DFT results

When ZnRh2In (Fm-3m) (on the lattice of FeRh2In) is calculated with MACE-MPA-0 (machine-learned potential), the lowest optical phonon at the zone centre (negative if imaginary) is 151.6 cm⁻¹.
When CdZn3O4 (R-3m) is calculated with PET-OMat-S (machine-learned potential), the lowest optical phonon at the zone centre (negative if imaginary) is 72.71 cm⁻¹.
When Ag2CaGaGe (I4mm, tetragonal) is calculated with PBEsol, the lowest optical phonon at the zone centre (negative if imaginary) is 58.56 cm⁻¹.
When NiRhTi2 (P4/mmm, tetragonal) is calculated with r²SCAN, the lowest optical phonon at the zone centre (negative if imaginary) is 64.72 cm⁻¹.
We ran rVV10 on LiI (P-3m1) (+1% uniaxial strain along [1-100], other dimensions held) and found that its lowest optical phonon at the zone centre (negative if imaginary) is 45.09 cm⁻¹.
We ran SevenNet-0 (machine-learned potential) on Heusler Co2FeIn (Fm-3m, cubic) and found that its lowest optical phonon at the zone centre (negative if imaginary) is 153.0 cm⁻¹.
When FePdPt2 (P4/mmm, tetragonal) (-1.5% uniaxial strain along [110]) is calculated with HSE06, the lowest optical phonon at the zone centre (negative if imaginary) is 110.6 cm⁻¹.
When PtV (P21/m, monoclinic) is calculated with r²SCAN, the lowest optical phonon at the zone centre (negative if imaginary) is 77.86 cm⁻¹.
We ran Stillinger-Weber (force field) on Cd3SSe2TeZn (Cm, monoclinic) (+2% uniaxial strain along [010]) and found that its lowest optical phonon at the zone centre (negative if imaginary) is 66.92 cm⁻¹.
We ran PBEsol on BHf3N2 (Immm, orthorhombic) and found that its lowest optical phonon at the zone centre (negative if imaginary) is 126.8 cm⁻¹.
We ran PET-OMat-S (machine-learned potential) on AlInPSb (Pmc21, orthorhombic) and found that its lowest optical phonon at the zone centre (negative if imaginary) is 35.60 cm⁻¹, its mean lattice thermal conductivity at 300 K is 12.32 W/(m K) and its mean lattice thermal conductivity at 300 K with a single isotope of each element is 12.40 W/(m K).
When CuGe2La2Pd (P-6m2, hexagonal) (+1.6% uniaxial strain along [1-100]) is calculated with PBEsol, the lowest optical phonon at the zone centre (negative if imaginary) is 14.72 cm⁻¹.
We ran HSE06 on epsilon-FeSi-type nickel monosilicide (-1.2% uniaxial strain along [001]) and found that its lowest optical phonon at the zone centre (negative if imaginary) is 84.06 cm⁻¹.
When BaMgOS (P63mc, hexagonal) is calculated with HSE06, the lowest optical phonon at the zone centre (negative if imaginary) is 50.12 cm⁻¹.
When KO2Tl (R-3m, rhombohedral) is calculated with optB88-vdW, the lowest optical phonon at the zone centre (negative if imaginary) is 105.8 cm⁻¹.
We ran r²SCAN on AuLaO2 (P63/mmc, hexagonal) and found that its lowest optical phonon at the zone centre (negative if imaginary) is 17.03 cm⁻¹.